Computed values

layered hexagonal phase of Al0.67Sc0.33N containing calcium at 2.08% and silicon at 2.08% of the cation sites, constrained to stay flat, stress-free, one quasi-random Al30Sc16SiCaN48 cell; r2SCAN+rVV10; effective CN of Si 4.5; mean interatomic distance from Si to its bonded neighbors 1.862 Å; effective CN of N 4.5; mean interatomic distance from N to its bonded neighbors 2.015 Å